Simulation summary

Co₁₂IrPd₃ (space group P6̄m2, #187) was studied in SevenNet-l3i5 (machine-learned potential), where its largest normal-mode wavenumber at the simulation cell's Brillouin-zone center equals 324.4 cm^-1 and its ΔE_mix vs. P6̄m2 IrCo₃ and P6̄m2 PdCo₃ equals 21.08 meV per atom. Within GGA-PBE, MnFeS2O8 (space group C2/m) is found to have a mass density of 3.434 g/cm³, an average distance from each atom to its closest neighbor of 1.584 angstrom, a lattice parameter a of 8.148 angstrom, a b-axis lattice constant of 5.344 angstrom, a lattice parameter c of 6.728 angstrom and an interaxial angle β in the conventional cell of 90.84 °. Within optB88-vdW, a Cd dopant on a Li site in AgLiF₂ (space group I4̄2d, #122) (1 out of 8) (remark: doubtful: it includes the strain energy of another functional's geometry) is found to have a substitution energy of 3.15 eV. A Mg dopant on an Al site (site 1 of 2) in Al₂Hg₃S₆ (space group R3, #146) (1 out of 6) was studied in TPSS (remark: doubtful: it includes the strain energy of another functional's geometry), where its substitution energy equals 0.64 eV. Within GGA-PBE, P substituting for C in Nb2CAl (space group R-3m) (1 in 7) is found to have a lattice parameter a of 3.173 angstrom, a lattice parameter c of 21.15 angstrom, a ⟨d⟩ from the doped site to its 6 NNs of 2.349 angstrom and an atomic volume change ΔΩ/Ω0 of 3.045 %. Within r²SCAN, the (10-11) surface of TiO2 (space group P6222) (7.8 Å film) is found to have an E_vac − E_CBM of 4.40 eV. In experiments on TiO2 (phase not stated), the electron affinity is 4.2 eV (approximate, solar cell photoanode). PbSr (space group P2₁/m, #11) was studied in GGA-PBE, where its lattice parameter a equals 5.121 angstrom, its b-axis lattice constant equals 4.691 angstrom, its lattice parameter c equals 6.719 angstrom, its mass density equals 6.559 g/cm³, its average distance from each atom to its closest neighbor equals 3.326 angstrom and its mean nearest-neighbour (NN) distance of strontium for a coordination number of 9 equals 3.689 angstrom. Within r²SCAN, Se substituting for Sb in SrCuSb (space group P63/mmc) (1 in 8) (remark: doubtful) is found to have a substitution energy of -0.10 eV. Within GGA-PBEsol, olivine-type Al₂MgS₄ is found to have an enthalpy of formation of -1.24 eV atom⁻¹. A neutral Pb interstitial in TiFe₂PbO₆ (space group R3, #146) (periodic cell with 40 atoms) was studied in GGA-PBEsol, where its total spin moment per cell equals 4 μB and its largest single-site spin moment (m_max) equals 3.579 μB. Within GGA-PBEsol, VLiO₃ (space group R3̄, #148) is found to have a lattice parameter a of 4.884 angstrom and a lattice parameter c of 13.96 angstrom. Within PBE+D3(BJ), a neutral vacant Sn site (site 3 of 3) in Sn₃MgO₄ (space group P2₁/m, #11) (periodic cell with 32 atoms) is found to have a calculated width of the largest electronic gap close to EF of 0.539 eV and a calculated highest occupied to lowest unoccupied eigenvalue gap of 0.000 eV. AlGaInAs₃ (space group Imm2, #44) was studied in HSE06@PBE, where its calculated Eg equals 1.19 eV. ordered Sc₀.₅Al₀.₂₅In₀.₂₅N (space group P2/m, #10) was studied in GGA-PBEsol, where its lattice parameter a equals 5.351 angstrom, its b-axis lattice constant equals 3.157 angstrom and its lattice parameter c equals 5.469 angstrom. TaHfC₂ (space group P4/mmm, #123) was studied in r²SCAN, where its lattice parameter a equals 3.214 angstrom and its lattice parameter c equals 4.535 angstrom. Within GGA-PBE, Pb₃SSeTe (space group Imm2, #44) is found to have a mean atomic volume of 30.7 Å³/atom.